Compound	Space group	System	lab value	Method	Remark	CBM effective mass [m₀]
Cs2AgSbCl6 double perovskite	Fm-3m	+2.4% biaxial strain in the (111) plane	-	GGA-PBEsol	-	0.35
AgNCO	R3m	on the lattice of NaNCO	-	r²SCAN	-	0.63
2H delafossite silver aluminate	-	-	-	r²SCAN	-	0.52
ordered Mg₀.₅Hg₀.₅S	P4̄m2	-	-	GGA-PBE	-	0.15
zinc blende cadmium sulfide	-	-	CdS (phase not stated): electron mass = 0.21 m_e (weighted average over directions)	GGA-PBEsol	-	0.11
zinc-blende CdTe	F-43m	-	electron mass = 0.11 m_e (298 K)	AM05+SOC	-	0.04
SrCaZnN₂	Cmcm	-	-	GGA-PBEsol	-	0.35
zinc-blende ZnS	F-43m	-	electron mass = 0.3 m_e (zincblende, 298 K)	r²SCAN	-	0.20
cuprous oxide	Pn3̄m	at p = 16 GPa	Cu2O (cuprite, Pn-3m) at ambient pressure: electron mass = 0.99 m_e (polaron mass, uncorrected)	GGA-PBEsol	-	0.12
fluorite-type strontium fluoride	-	-	-	GGA-PBEsol	-	0.51
zinc blende boron phosphide	F4̄3m	+0.8% [001] uniaxial strain	unstrained BP (zincblende, F-43m): electron mass = 0.67 m_e (300 K)	DFT-LDA	-	0.31
cubic perovskite cesium calcium fluoride	Pm3̄m	-	-	GLLB-SC	-	0.49
α-LiAlO2	R-3m	-	-	r²SCAN	-	0.53
cesium bismuthide	Fm3̄m	-	-	PBE+D3	doubtful: the gap is so narrow that the bands may be inverted	0.11
ScGaN2	R-3m	at 8 GPa	-	GGA-PBEsol	-	0.47
HfSiC2	P3m1	-1.6% biaxial strain in the (0001) plane	-	optB88-vdW	-	0.39
GaAl₂N₃	I4/mmm	-	-	r²SCAN	-	0.49
In₂AlP₃	Imm2	-	-	revTPSS	-	0.12
aluminum hydride	R3̄c	at p = 5 GPa	-	revPBE+D3(BJ)	-	0.35
calcium molybdate	I4₁/amd	constrained to the CaCrO₄ lattice	-	r²SCAN	-	1.08
ordered K₀.₅Li₀.₅Br	P4/mmm	-	-	r²SCAN	-	0.41
BeCdSSe	P3m1	-2.25% biaxial strain in the (0001) plane, other dimensions held	-	optB86b-vdW	-	0.15
NaI	Fm-3m	-	-	DFT-LDA	-	0.25
sodium azide	R3̄m	-	-	DFT-LDA	-	1.51